According to rev-vdW-DF2, Ge substituting for Si (8-fold site) in Ru5Si3 (Pbam) (1 in 12) has a DOS within ~0.4 eV of E_F of 0.802 states/eV per atom.

According to HSE06, tetragonal La₂Ir₃NiP₄ (lanthanum iridium nickel phosphide) (P-4m2) has a DOS within ~0.4 eV of E_F of 0.379 states/eV per atom.

According to rVV10, Bi incorporated on the Sn sublattice in rhombohedral SnSbAs₂ (R3m) (1 out of 7) has a DOS within ~0.4 eV of E_F of 0.447 states/eV per atom.

At the PBEsol level, a neutral C antisite on the N site (site 3 of 4) in monoclinic Hf₂Zr₅C₃N₄ (Cm) (42 atoms/cell) shows a DOS within ~0.4 eV of E_F of 0.228 states/eV per atom.

At the HSE06 level, tetragonal SrRhAl₄Si₂ (strontium rhodium aluminum silicide) (P4/mmm) shows a DOS within ~0.4 eV of E_F of 0.178 states/eV per atom.

According to HSE06, orthorhombic intermetallic Ir₆Zn₃AlGa₂ (Cmmm) has a DOS within ~0.4 eV of E_F of 0.182 states/eV per atom and a ΔH_mix relative to Ir₂ZnAl (P4/mmm) and Ir₂ZnGa (P4/mmm) of 0.365 meV per atom.

At the HSE12s level, Li incorporated on the Cu sublattice in tetragonal Sc₂Rh₅CuB₂ (scandium rhodium copper boride) (P4/mbm) (1 out of 4) shows a DOS within ~0.4 eV of E_F of 0.332 states/eV per atom.

According to HSE06, Bi incorporated on the Ge sublattice in Cu2Sb-type manganese aluminum germanide (P4/nmm) (1 out of 8) has a DOS within ~0.4 eV of E_F of 0.308 states/eV per atom, an electron spin polarization in an energy window around E_F of -16.28 %, a total magnetic moment per cell of 29.73 μ_B and a maximum local spin moment of 3.992 μ_B.

At the optB88-vdW level, Mg incorporated on the Sn sublattice in cubic intermetallic IrSn₂ (Fm-3m) (1 out of 16) shows a DOS within ~0.4 eV of E_F of 0.473 states/eV per atom.

At the r2SCAN level, Nb incorporated on the Ta sublattice in hexagonal intermetallic Ta₂IrGa₃ (P6₃/mmc) (1 out of 12) shows a DOS within ~0.4 eV of E_F of 0.470 states/eV per atom.

According to HSEsol, a neutral Zr-on-Bi antisite in Hf3Zr3VBi2 (P31m) (27-atom cell) (remark: doubtful: the average over energy may be far from the value at the Fermi level itself, and can even change the other way) has a DOS within ~0.4 eV of E_F of 0.659 states/eV per atom.

At the r²SCAN+SOC level, La incorporated on the vanadium sublattice (12-fold site) in tetragonal V₅Se₄ (vanadium selenide) (I4/m) (1 out of 15) shows a DOS within ~0.4 eV of E_F of 0.821 states/eV per atom.